Simulation summary

* Ni₂Yb in Fd3̄m: r2SCAN+U ΔE(2+ → 3+) -0.23 eV per ion, volumetric shrinkage −ΔV/V on valence change from 2+ to 3+ 2.8 %
* Zn₄NaSb₃ in P6̄m2: r²SCAN modulus of elasticity in shear 12 GPa, modulus of elasticity in tension 34 GPa
* U₂GdO₅F in Imm2: HSE largest local moment 6.88 μB, volume magnetization μ_0M 0.28 T, magnetic energy difference ΔE = E_other − E_FM (lowest-energy other order) -1 meV per magnetic atom
* α-bismuth triborate in C2: G0W0 with the Bethe-Salpeter equation (from r2SCAN) lowest direct exciton energy (G0W0+BSE) 5.92 eV, calculated E_b of the optical-gap exciton 1.08 eV
* PtTl₂S₂ in Pbam: r2SCANh magnetic moment 0.00 μB/atom
* Tl₃CO₃Cl in P6₃/mmc: r2SCAN+rVV10 crystal density 7.01 g/cm3, formation energy ΔE_cp relative to the most competing phases 41 meV atom⁻¹, cohesive energy per atom 4.27 eV per atom
* AlPtLa in Pbcm: r²SCAN ΔE_f -1.07 eV per atom
* Li2MnCr2F10 in P42nm: r2SCAN+U crystal density 3.62 g/cm3, formation energy ΔE_cp relative to the most competing phases 12 meV atom⁻¹
* SnSbAs₂ in R3̄m: r²SCAN calculated band gap 0.00 eV
* RuCrO₄ in P4̄2₁m: r2SCAN+U crystal density 5.88 g/cm3, formation energy ΔE_cp relative to the most competing phases -24 meV atom⁻¹, total DOS at the Fermi energy 0.39 per eV per atom
* VTiCs₂Cl₆ in P3̄m1: r2SCAN+rVV10 (remark: the magnetic order is undecided) largest local moment 2.34 μB, volume magnetization μ_0M 0.00 T, magnetic energy difference ΔE = E_other − E_FM (lowest-energy other order) -143 meV per magnetic atom
* GaCuTeI in P3m1: HSE calculated smallest direct band-gap energy E_g,dir 2.01 eV
* CaSiN2 in I-42d: r²SCAN crystal density 3.33 g/cm3, formation energy ΔE_cp relative to the most competing phases -50 meV atom⁻¹, cohesive energy per atom 5.51 eV per atom
* copper ferrite in I4̄: r²SCAN magnetic moment 0.14 μB/atom [experiment: CuFe2O4 (spinel): saturation moment per atom 0.186 μB]
* sodium hydrosulfide in R3m: r²SCAN ΔE_f -0.81 eV per atom [experiment: NaHS (R-3m): formation enthalpy -237.23 kJ/mol (298 K)]
* skutterudite cobalt triarsenide: GGA-PBE ΔE_f -0.30 eV per atom